Relaxed structures from a DFT study of interstitial O near the interface of amorphous HfO2 on amorphous In3GaZn2O8

They can include metastable forms and reference structures, such as a clean host or a free molecule. Learned potentials proposed many of the starting structures, and made any amorphous part.

A periodic cell (Ga20Hf80In60O321Zn40, charge -2), relaxed in HSE06:
521
Lattice="11 11 0 -11 11 0 0 0 26.6804" pbc="T T T"
O 4.34 5.777 0.327
In 1.716 9.239 0.261
O 4.338 16.786 0.324
In 1.711 20.243 0.257
O -5.964 11.033 0.521
O 5.029 11.035 0.533
O -7.531 8.291 0.717
O 3.477 8.287 0.719
Ga 0.84 4.072 0.751
Ga 0.83 15.077 0.75
O -0.484 5.395 0.924
O -0.491 16.399 0.924
In -1.351 1.819 0.955
In -1.367 12.827 0.951
O 0.404 7.789 1.119
Zn -5.927 12.888 1.103
Zn 5.061 12.892 1.104
O 0.395 18.794 1.117
O -3.964 5.313 1.43
Zn -4.097 7.397 1.413
Zn 6.899 7.4 1.422
O -3.969 16.309 1.433
O -3.576 9.677 1.47
O 7.423 9.671 1.463
O -2.144 7.36 1.573
O -2.149 18.357 1.567
In -1.393 9.401 1.791
In -1.392 20.398 1.792
O 0.61 2.585 1.913
In -6.145 9.525 1.948
O 0.697 10.217 1.894
In -9.082 11.945 1.912
In 1.903 11.943 1.929
O 0.604 13.59 1.913
O 0.698 21.223 1.893
O 1.944 5.062 1.968
In 4.85 9.524 1.958
O 1.938 16.071 1.963
In 3.665 6.526 2.107
In 3.657 17.535 2.101
Zn -3.783 11.419 2.306
Zn 7.215 11.421 2.28
In -2.099 5.277 2.357
Ga 0.733 6.458 2.397
O -7.433 13.159 2.439
O 3.559 13.157 2.437
Zn 5.935 15.138 2.434
In -2.104 16.282 2.363
Ga 0.727 17.466 2.396
O -1.765 11.417 2.482
O 9.233 11.412 2.483
O -4.547 13.293 2.513
O 6.448 13.294 2.507
Zn -5.061 15.136 2.451
O -1.817 3.215 2.776
O -5.623 7.633 2.753
O 5.378 7.632 2.762
O -1.824 14.218 2.775
O -7.889 10.414 2.916
O 3.108 10.413 2.923
Zn 3.027 3.822 3.285
O 2.117 7.365 3.256
Zn 3.023 14.827 3.269
O 2.111 18.37 3.256
O 4.605 16.045 3.436
O 4.61 5.043 3.45
O -5.238 10.714 3.546
O 5.767 10.716 3.542
O -0.506 5.987 3.659
In 1.518 9.255 3.686
O -0.51 16.992 3.658
In 1.52 20.263 3.687
O -0.756 9.107 3.883
Zn -6.804 11.842 3.859
Zn 4.204 11.846 3.852
O -0.756 20.105 3.883
In 0.008 3.352 4.016
Zn 7.769 13.446 3.968
Zn -3.232 13.455 3.982
In 0.005 14.351 4.007
O -3.103 5.638 4.242
O 0.642 1.288 4.329
O 0.653 12.283 4.315
O -3.108 16.637 4.251
In -1.071 11.124 4.53
In 9.93 11.118 4.537
In -5.243 6.593 4.66
In 5.761 6.589 4.68
In -1.776 7.398 4.676
In -1.772 18.398 4.688
O 1.852 4.007 4.768
O 1.848 15.007 4.753
O -3.734 8.113 4.859
O 7.27 8.114 4.864
O -3.002 11.693 4.945
O 7.999 11.689 4.943
In -4.385 9.95 5.323
In 6.618 9.952 5.32
O -7.554 12.313 5.516
O 3.464 12.312 5.514
O -1.199 3.682 5.648
O -1.196 14.684 5.64
O 3.814 6.909 5.669
O -9.178 9.313 5.732
O 1.825 9.298 5.731
O -3.935 14.111 5.694
O 7.068 14.105 5.679
O 3.815 17.92 5.658
Ga -2.911 4.664 5.856
Ga -2.908 15.668 5.868
In 2.595 16.272 6.222
In 2.599 5.258 6.253
O -4.687 5.528 6.347
O -6.279 9.719 6.31
O 4.725 9.711 6.31
In -9.495 12.095 6.273
In 1.521 12.098 6.26
O -4.671 16.543 6.379
Ga -7.67 8.482 6.503
Ga 3.333 8.475 6.505
O -0.363 11.008 6.531
O 10.623 11.011 6.55
O -1.109 7.907 6.559
O -1.089 18.907 6.563
Ga -6.761 11.408 6.93
Ga 4.254 11.403 6.93
Zn -5.486 14.613 6.901
Zn 5.508 14.598 6.874
Zn 0.311 9.15 6.986
In -3.39 12.43 6.967
In 7.626 12.434 6.955
Zn 0.316 20.161 7.007
O -3.571 10.362 7.197
O 7.422 10.371 7.2
O -5.447 12.578 7.395
O 5.566 12.577 7.394
O 3.851 4.289 7.528
O -2.193 5.305 7.453
O 1.005 5.507 7.498
O 3.834 15.264 7.481
O -2.173 16.306 7.458
O 1.012 16.513 7.479
In -0.438 3.96 7.682
In -0.419 14.961 7.671
O 0.837 2.237 7.927
O -8.288 11.267 7.915
O 2.722 11.266 7.906
O 0.85 13.235 7.914
Ga -1.86 7.034 7.954
Ga -1.826 18.032 7.965
O -1.925 2.295 8.085
O -1.912 13.294 8.061
Zn -4.637 6.049 8.175
O 2.796 8.116 8.229
Zn -4.595 17.062 8.217
O 2.792 19.115 8.221
In -0.704 11.551 8.573
In 10.289 11.558 8.606
O -3.476 7.558 8.732
O -4.638 15.07 8.807
O 6.333 15.076 8.8
O -3.425 18.562 8.753
O 0.471 9.741 8.868
O 0.462 20.747 8.894
Zn 1.463 6.738 8.986
Zn 1.471 17.714 8.99
In 7.027 9.643 9.078
In -3.977 9.672 9.088
O -0.62 6.997 9.314
O -0.591 18.009 9.329
Zn -5.57 12.326 9.426
Zn 5.435 12.331 9.418
Zn -8.866 12.936 9.361
Zn 2.124 12.922 9.365
In -8.409 9.767 9.547
In 2.613 9.773 9.532
O 5.017 10.41 9.542
In 4.306 15.456 9.536
In 4.356 4.479 9.59
O -5.994 10.396 9.552
O -1.963 10.011 9.74
O 9.025 10.04 9.742
O -3.695 12.218 9.689
In -2.954 14.356 9.744
In -2.993 3.351 9.784
O -0.983 4.222 9.795
O -5.742 6.418 9.823
O 7.295 12.275 9.765
O -0.955 15.222 9.779
O 5.352 6.414 9.885
O 3.986 13.449 9.881
O -7.005 13.462 9.871
O 2.71 5.727 10.204
O 2.661 16.617 10.223
Ga -0.507 8.777 10.281
Ga -0.51 19.792 10.325
O -0.576 12.158 10.523
O -0.584 1.171 10.567
O 1.276 8.014 10.733
O 2.304 11.436 10.733
O -8.671 11.457 10.745
O 1.376 18.987 10.695
Ga -1.236 5.878 10.811
Ga -1.176 16.901 10.827
In -4.009 7.063 10.976
O 1.651 2.998 11.13
O -3.034 5.251 11.138
O -4.371 9.086 11.15
O 6.627 9.095 11.122
In -3.893 18.105 11.097
In 3.763 18.154 11.139
In 3.872 7.197 11.173
In -2.49 11.563 11.25
O 1.66 13.936 11.176
O -2.96 16.269 11.175
In 8.508 11.544 11.283
O -1.868 7.636 11.364
O -1.773 18.675 11.436
O -7.429 9.136 11.515
O 3.579 9.163 11.492
Ga -5.86 10.143 11.524
Ga 5.163 10.147 11.527
In -0.388 3.01 11.575
In -0.385 13.988 11.568
O -2.492 13.687 11.742
O -2.483 2.71 11.821
Zn 0.764 11.344 11.865
Zn -10.202 11.393 11.901
In 3.55 12.919 11.924
In -7.438 12.954 11.916
O 4.091 4.123 12.012
In 2.043 4.857 11.996
O -0.207 9.66 12.122
O 4.039 15.062 12.117
In 2.031 15.768 12.091
O -0.108 20.672 12.056
O -0.17 5.164 12.194
O -5.578 11.899 12.193
O 5.42 11.898 12.219
O -0.123 16.102 12.164
O -5.551 6.741 12.548
O 5.486 6.764 12.579
In 1.273 8.235 12.821
In 1.39 19.293 12.784
Zn -3.021 4.228 12.921
Zn -2.946 15.19 12.899
O -2.936 10.733 13.04
O 2.724 6.657 13.107
In -1.857 8.777 13.128
O 8.056 10.675 13.055
O 2.705 17.58 13.108
O -0.113 1.562 13.22
O -0.18 12.489 13.159
Ga 4.989 5.105 13.252
Ga 4.918 16.122 13.304
In -1.639 19.814 13.38
O 2.618 11.955 13.546
O -5.863 9.885 13.639
O -8.397 12.081 13.568
O 5.233 9.858 13.655
O -0.152 18.257 13.728
O 1.51 4.11 13.836
O -4.613 15.068 13.769
O 6.309 15.059 13.815
O -0.318 7.393 13.891
Zn -5.189 8.084 13.951
Zn 5.953 8.077 14.01
O 1.301 14.87 13.952
O -3.203 18.69 14.075
O -3.328 8.003 14.228
Hf -4.654 11.4 14.208
Hf 6.401 11.446 14.183
Zn 3.401 10.319 14.308
O -2.107 5.005 14.433
Hf -0.058 5.396 14.43
Zn -7.653 10.409 14.368
O -1.824 15.543 14.433
Hf -0.001 16.453 14.4
Zn 9.867 11.534 14.601
Hf 1.254 2.272 14.675
O 2.218 8.747 14.673
Zn -1.243 11.731 14.704
Hf 1.202 12.969 14.687
O 2.202 19.793 14.695
O -0.514 20.712 14.943
O 4.342 5.3 14.994
O -5.792 12.921 15.072
O 5.212 12.92 15.131
O 4.317 16.346 15.058
O -0.373 3.423 15.302
Hf 3.145 6.975 15.334
O 8.115 11.763 15.315
O 0.49 10.939 15.402
O -2.951 11.406 15.428
Hf 3.121 18.036 15.442
Zn -2.737 6.724 15.469
Zn -2.696 17.674 15.57
O -6.107 8 15.677
O 4.898 7.982 15.667
O -0.544 13.431 15.657
O 1.483 5.923 15.846
Hf -5.167 14.876 15.751
Hf 5.785 14.906 15.794
O 1.493 16.876 15.836
O 0.427 0.887 15.928
O -5.236 10.744 16.147
O 2.581 2.604 16.2
O -8.095 10.828 16.248
O 5.981 10.752 16.167
O 2.466 13.312 16.237
O 3.17 10.679 16.27
O -0.984 16.913 16.261
O -4.007 5.426 16.431
O -1.01 6.019 16.356
O -3.502 13.785 16.373
O -4.04 16.423 16.394
Hf 0.908 21.04 16.423
Hf -1.884 4.075 16.479
O 7.43 13.88 16.482
Hf -1.74 14.845 16.455
Hf 1.396 9.723 16.667
Hf -6.729 12.214 16.807
Hf 4.35 12.189 16.851
O -3.357 7.917 17.09
O 7.635 7.914 17.064
Hf -5.172 8.944 17.195
Hf 5.828 8.927 17.198
O 2.524 7.833 17.291
Hf -3.221 11.928 17.338
Hf 7.793 11.937 17.264
O -0.169 8.325 17.396
O -6.218 14.376 17.368
O 4.6 14.403 17.355
O 2.618 18.574 17.394
O -0.188 19.255 17.435
O 9.491 10.641 17.608
O 0.149 15.087 17.61
O 0.083 4.125 17.69
Hf 0.632 6.43 17.654
O -1.531 10.688 17.682
Hf 0.683 17.413 17.664
Hf 1.946 3.325 17.923
Hf 2.031 14.289 17.909
O -1.731 2.064 18.198
O -1.74 13.077 18.243
O -2.373 15.63 18.239
O -2.396 4.685 18.325
Hf -1.953 8.806 18.329
O -5.078 12.241 18.31
O 5.951 12.276 18.313
Hf -1.953 19.773 18.331
Hf -3.952 6.072 18.377
O -5.668 7.402 18.441
O 5.312 7.381 18.43
Hf -3.931 16.993 18.358
O -6.529 9.878 18.503
O 4.511 9.897 18.519
O -3.78 10.031 18.508
O 7.239 10.022 18.527
O -9.815 10.656 18.464
O 1.312 10.675 18.47
O -7.671 12.896 18.638
O 2.183 5.168 18.728
O 3.372 12.859 18.682
O 2.18 16.111 18.781
O 0.914 13.127 19.148
Hf -0.538 0.54 19.212
O 0.881 2.116 19.164
Hf -0.499 11.555 19.227
Hf -7.444 8.116 19.294
O 5.951 15.823 19.337
Hf 3.616 8.141 19.364
Hf -5.768 13.974 19.422
Hf 5.236 14.001 19.438
Hf -0.936 14.67 19.442
O -5.008 15.8 19.393
Hf -0.97 3.661 19.459
O -0.316 5.905 19.542
O -2.657 7.215 19.525
O -0.318 16.843 19.524
O -2.656 18.16 19.495
O 1.505 7.721 19.758
O 1.457 18.687 19.752
O -0.968 9.487 19.994
Hf -5.114 10.697 20.021
Hf 5.915 10.702 20.02
Hf -8.542 11.65 20.025
O -1.037 20.483 20.015
Hf 2.509 11.667 20.094
O -4.183 13.403 20.497
O 6.826 13.458 20.509
Hf 1.525 5.781 20.638
Hf 1.522 16.763 20.65
O -1.189 1.932 20.709
O 3.627 6.572 20.656
O -8.3 9.688 20.692
O 2.728 9.703 20.739
O -6.51 12.035 20.689
O 4.526 12.036 20.731
O -1.162 12.921 20.703
O 3.611 17.585 20.654
O -2.262 4.502 20.799
O -2.273 15.477 20.758
O 5.089 9.04 20.906
O -5.908 9.06 20.923
O 0.49 3.988 21.037
O -10.377 11.17 20.999
O 0.652 11.177 21.008
Hf -1.695 6.356 21.145
O -6.712 14.679 21.143
O 0.477 14.977 21.069
Hf -1.704 17.33 21.139
Hf 0.712 9.072 21.192
O 4.3 14.685 21.155
Hf 0.691 20.065 21.166
O -3.663 10.65 21.363
O 7.317 10.66 21.399
O -8.706 12.897 21.688
O 2.307 12.918 21.724
O 0.109 6.99 21.908
O 0.091 17.97 21.9
Hf -3.542 14.468 21.974
Hf 7.466 14.493 22.005
Hf 0.322 2.131 22.052
O -2.957 7.621 22.114
Hf 0.323 13.136 22.072
O -2.969 18.607 22.091
Hf 4.394 5.478 22.208
Hf 4.389 16.503 22.209
O -4.593 5.223 22.394
O -4.592 16.2 22.393
O 2.262 5.639 22.538
O 2.262 16.636 22.547
Hf -7.102 9.135 22.551
Hf 3.917 9.136 22.583
Hf 8.213 9.52 22.65
Hf -6.868 13.133 22.623
Hf -2.798 9.538 22.658
Hf 4.153 13.15 22.652
O 1.974 8.564 22.826
O -0.781 9.413 22.799
O 1.95 19.564 22.801
O -0.777 20.397 22.801
O -2.144 5.387 23.116
O -6.797 11.027 23.103
O 4.206 11.032 23.123
O -2.144 16.381 23.092
O -2.124 2.623 23.287
O -6.219 7.375 23.271
O 4.808 7.369 23.272
O -4.823 13.347 23.252
O 6.186 13.359 23.274
O -2.131 13.623 23.271
O 4.032 4.042 23.627
O 4.041 15.058 23.634
O 0.596 0.675 23.715
O 0.606 11.672 23.727
O 0.415 3.238 23.804
Hf -3.734 6.599 23.807
Hf 1.35 6.87 23.818
O 0.41 14.236 23.819
Hf -3.742 17.587 23.794
Hf 1.344 17.878 23.814
O -2.387 10.924 24.25
O 8.614 10.912 24.249
O 7.288 8.649 24.259
O -3.725 8.66 24.269
Hf -1.279 4.208 24.543
O -7.804 12.816 24.54
Hf -1.288 15.213 24.538
O 3.21 12.828 24.563
Hf -0.491 10.254 24.686
Hf -3.476 12.711 24.669
Hf 7.537 12.706 24.679
Hf -0.488 21.25 24.678
O -7.267 9.208 24.843
O 3.752 9.203 24.85
O -0.065 5.912 24.914
O -4.867 11.196 24.937
O -0.069 16.913 24.908
O -5.243 5.816 25.005
O 5.755 5.799 25.003
O 2.813 6.311 25.046
O 6.137 11.196 24.951
O 2.803 17.318 25.051
Hf 1.168 1.906 25.245
O 0.587 8.512 25.24
Hf -6.875 11.117 25.246
O 0.59 19.511 25.237
Hf 4.127 11.119 25.262
Hf 1.168 12.906 25.26
O -2.956 3.511 25.495
O -2.598 6.279 25.508
O -2.961 14.511 25.485
O -2.596 17.262 25.491
Hf 3.859 4.343 25.591
Hf -6.515 7.406 25.579
Hf 4.492 7.395 25.586
Hf 3.85 15.353 25.597
Hf -3.703 9.903 26.073
Hf 7.306 9.891 26.066
O -0.151 0.579 26.185
O -0.398 3.129 26.21
O -1.699 9.16 26.22
O -0.158 11.583 26.192
O -0.407 14.134 26.212
O -1.695 20.155 26.216
O 2.17 3.514 26.27
Zn -4.234 4.701 26.303
O 2.162 14.52 26.274
Zn -4.232 15.699 26.308
Hf -0.972 7.114 26.363
O -5.729 14.189 26.394
O 5.266 14.206 26.409
Hf -0.976 18.111 26.358
O 6.048 8.306 26.55
O -8.622 11.298 26.498
O 2.373 11.293 26.503
O -4.965 8.319 26.56
O -3.053 11.971 26.627
O 7.958 11.966 26.634
